DFT results

Crystal  Space group  Case  Method  Remark  ²⁹Si a<sub>iso</sub> [MHz]  ²⁹Si anisotropic hyperfine parameter b (with A∥ = a + 2b) [MHz]
4H-SiC  P6<sub>3</sub>mc, No. 186  complex of sulfur substituting for carbon and gallium substituting for silicon, 4H polytype, charge 0, spin 1/2, on the hexagonal site of C and the hexagonal site of Si, about C1 symmetry, nucleus: Si with 3 C at 1.84 Å and 1 S at 2.17 Å, 3.62 Å from the atom with the most spin  DD-PBE0 on HSE06 geometries  may not be the lowest state of this charge; the cell is far too small for this state; sensitive to the k-mesh; the isotropic part lacks core polarization  -9.86  -7.92
beta-Si<sub>3</sub>N<sub>4</sub>  P6<sub>3</sub>/m, No. 176  rhenium substituting for silicon, charge 0, spin 1/2, about Cs symmetry, nucleus: Si with 4 N at 1.72 to 1.73 Å, 5.28 Å from the atom with the most spin, mean of 2 alike  PBEsol on HSE06 geometries  the isotropic part lacks core polarization  -3.65  -0.36
c-Si  -  complex of substitutional selenium and substitutional selenium, charge +1, spin 1/2, about D3d symmetry, nucleus: Si with 4 Si at 2.35 to 2.37 Å, 3.74 Å from the atom with the most spin, mean of 12 alike  PBEsol on HSE06 geometries  probably depends on the cell's size; sensitive to the k-mesh; the isotropic part lacks core polarization  -10.8  -0.44
tetragonal HfSiO<sub>4</sub>  I4<sub>1</sub>/amd, No. 141  complex of an oxygen-site vacancy and lanthanum substituting for hafnium, charge -2, spin 1/2, about Cs symmetry, nucleus: Si with 3 O at 1.70 to 1.72 Å, 2.99 Å from the atom with the most spin  r2SCAN on HSE06 geometries  the isotropic part lacks core polarization  -67.6  -12.5